Calculated properties

When Si-site Bi in beta-Si<sub>3</sub>N<sub>4</sub> (charge -1, Bi relaxed off the site, like an interstitial beside a vacancy) is calculated with r²SCAN, the on-site force constant of Bi (softest direction) is 15.4 eV/Å², the on-site force constant of Bi (intermediate direction) is 16.0 eV/Å² and the on-site force constant of Bi (stiffest direction) is 30.4 eV/Å².